compound, space group, case, theory, remark, result
Na2Sn2O5, C2/m, -, mBJ, doubtful, hole mass (harmonic mean over directions) 4.687 m_e
NpPt2, Fd-3m, -, PBEsol, -, volume 18 Å³/atom
Mo4Co3Pt3, P3m1, on the lattice of Mo4Co3Ni3, r²SCAN, -, mean distance to the nearest neighbour 2.548 Å; mean distance from the Pt site to its 12 nearest neighbours 2.626 Å
PbIn2SnO6, R-3, -, r²SCAN, -, volume 16 Å³/atom
CsMg2Cu2As3, Pmmm, -, MACE-MPA-0 (machine-learned potential), -, volume 25 Å³/atom
RePt3S8, C2/m, -, SOGGA, -, calculated band gap 0.0 eV
LaCu6As2, P4/mmm, on the lattice of SrCu6As2, mBEEF, -, density of states within about 0.2 eV of the Fermi level 0.329 states/eV per atom
Au8Ag, I4/mmm, "+1% uniaxial strain along [110], other dimensions held", r²SCAN, "doubtful: the k-mesh, or the interpolation on it, may be too coarse", mean distance to the nearest neighbour 2.855 Å; shortest distance from Au to its first shell of neighbours 2.853 Å; longest distance from Au to its first shell of neighbours 2.907 Å
CoPd4Zn, P4/mmm, -, PBEsol, -, lattice constant a 2.756 Å; lattice constant c 10.79 Å; density 11.15 g/cm³; mean distance to the nearest neighbour 2.587 Å; shortest distance from Co to its first shell of neighbours 2.573 Å; longest distance from Co to its first shell of neighbours 2.756 Å
Ag7In, Fmmm, -, HSE06, without LO-TO splitting, highest zone-center phonon frequency 152 cm-1
NaCdF3, R3c, -, LAK, -, median energy of the optical transitions 12.67 eV
Pd5SnPb, P4/mmm, +1% axial strain in the [001] direction, PET-MAD-S 1.6 (machine-learned potential), -, volume 18 Å³/atom
Mg2PdAl, P4/mmm, "-3.6% uniaxial strain along [100], other dimensions held", LDA, -, calculated band gap 0.0 eV
Sc3ZrNi2, P4/mmm, -, PBEsol, -, density of states within about 0.2 eV of the Fermi level 1.051 states/eV per atom; shear modulus (Hill average) 35.74 GPa; Young's modulus (Hill average) 95.42 GPa; elastic constant C11 152.7 GPa; elastic constant C12 63.48 GPa; elastic constant C13 83.72 GPa
MnIrCoSn, F-43m, -2% uniaxial strain along [110], r²SCAN, -, net magnetic moment 1.3 μB/atom
MgZn3Hg2S2Se4, Cm, -, HSE06, -, calculated band gap 1.5 eV